In7As2Sb5 (space group R3m, rhombohedral) by PET-OMat-S (machine-learned potential) => C44 14.60 GPa, ν (Hill average) 0.304, empirically estimated Vickers hardness 2.628 GPa
CaMnBi2 (100) (space group P4/nmm, tetragonal), 9.1 Å film by DFT (LDA) (remark: not the ground state) => magnetic moment 0.8 μB/atom
CuSi2P3 (11-20) (space group P3m1, trigonal), 3.7 Å film by PBE+D4 => electron affinity 4.7 eV
IrAgSi2 (space group Pmn21) by DFT-PBEsol => density of states N(E) averaged over approximately EF ± 0.4 eV 0.346 states/eV per atom
InAlPSb (space group P3m1, trigonal) by r2SCAN0 => calculated widest band gap in the vicinity of the Fermi level 1.833 eV, calculated ε(lowest unoccupied) − ε(highest occupied) 1.833 eV
GaAlSb2 (space group P3m1), (11-20) surface, 4.3 Å film by DFT-PBEsol => valence band maximum below the vacuum level 5.2 eV
ordered AlTe0.5Se0.5 (space group R3m, rhombohedral), 2D form, 2 layers by PBE+SOC (remark: doubtful) => electron affinity 3.7 eV
TaWN2 (010) (space group Pmc21, orthorhombic), 5.8 Å film by DFT-PBE => E_vac − EF 4.4 eV
LaYZr2O7 (space group Imma) by SevenNet-0+D3(BJ) (machine-learned potential) => atomic volume 14 Å³ per atom
MgCd2C3N6 (010) (space group C2/m, monoclinic), 15.5 Å film by DFT (LDA) => valence band maximum below the vacuum level 5.3 eV
ZrOS (space group P213, cubic) by MACE-MPA-0 (machine-learned potential) => G_Hill 51.79 GPa, Young's modulus (Voigt–Reuss–Hill average) 138.3 GPa, C11 204.1 GPa, C12 108.3 GPa, C44 54.57 GPa, ν (Hill average) 0.336
Pt10AuAlP2 (space group Pmmm, orthorhombic), neutral V_P defect, 28-atom cell by DFT-PBE => mean outward NN displacement Δr around the defect -0.055 Å, largest displacement of a host atom 0.085 Å
In2S3 (space group R-3c, rhombohedral), Pb_In defect, 1 in 12 by WC (remark: doubtful) => total magnetization of the cell 0.250 μB, largest single-site spin moment (m_max) 0.044 μB
rhombohedral Al4C3 (space group R-3m) by DFT-PBEsol => unit-cell parameter a 3.339 Å, c-axis length 24.99 Å [experimental value: a = 3.33, c = 24.89 Å (X-ray diffraction)]
LaBiOSe2 (space group P4/nmm, tetragonal) by HSE06@PBE => calculated direct gap Eg,dir 0.933 eV
NbMoAs4 (space group P1) by PET-OMAD-S (machine-learned potential) => atomic volume 17 Å³ per atom